CuC10N3H9Cl2 (space group C2, monoclinic) was studied in r²SCAN+rVV10, where its mean electron effective mass equals 19.00 electron masses.

Within r²SCAN+rVV10, PbTmInCl6 (space group P-31c, trigonal) is found to have a mean electron effective mass of 1.30 electron masses.